Calculated properties

According to GGA-PBE, Cd1 Cu1 F3 (space group #10) (remark: without LO-TO splitting) has a highest phonon wavenumber at q = 0 (without LO–TO splitting) of 521 cm⁻¹. According to rev-vdW-DF2, Mo1 Se4 Ta1 (space group #187) (remark: without LO-TO splitting) has a highest phonon wavenumber at q = 0 (without LO–TO splitting) of 331 cm⁻¹. At the revPBE+D3(BJ) level, CdI2-type SnSe2 (-3% uniaxial strain parallel to [1-100]) (remark: without LO-TO splitting) shows a highest phonon wavenumber at q = 0 (without LO–TO splitting) of 248 cm⁻¹. At the LDA level, Cs2 F6 Sn1 (space group #225) (remark: without LO-TO splitting) shows a highest phonon wavenumber at q = 0 (without LO–TO splitting) of 555 cm⁻¹. According to MACE-MPA-0 (machine-learned potential), Co2NiGe2Si (space group P3m1) (remark: doubtful: it relaxed to a cell whose proportions differ from the given one's by over 8%; without LO-TO splitting) has a highest phonon wavenumber at q = 0 (without LO–TO splitting) of 326 cm⁻¹. At the SevenNet-l3i5 (machine-learned potential) level, Ge1 O6 Sn1 Zn2 (space group #146) (remark: without LO-TO splitting) shows a highest phonon wavenumber at q = 0 (without LO–TO splitting) of 657 cm⁻¹. According to PET-OMat-S (machine-learned potential), Nb1 Si8 Ti3 (space group #8) (remark: without LO-TO splitting) has a highest phonon wavenumber at q = 0 (without LO–TO splitting) of 443 cm⁻¹. According to GGA-PBE, Ge5 Pb3 (space group #6) (remark: without LO-TO splitting) has a highest phonon wavenumber at q = 0 (without LO–TO splitting) of 233 cm⁻¹. According to LDA, Mg2 Sr1 (space group #194) (remark: without LO-TO splitting) has a highest phonon wavenumber at q = 0 (without LO–TO splitting) of 250 cm⁻¹. According to r²SCAN, a sheet of WTe2 (remark: without LO-TO splitting) has a highest phonon wavenumber at q = 0 (without LO–TO splitting) of 245 cm⁻¹. At the MACE-MPA-0 (machine-learned potential) level, ordered Sn1.5Ge1.5N4 (space group #44) (remark: without LO-TO splitting) shows a highest phonon wavenumber at q = 0 (without LO–TO splitting) of 724 cm⁻¹. According to PET-OMat-S (machine-learned potential), ZrV3N4 (space group Cmmm) (remark: not the ground state; without LO-TO splitting) has a highest phonon wavenumber at q = 0 (without LO–TO splitting) of 634 cm⁻¹.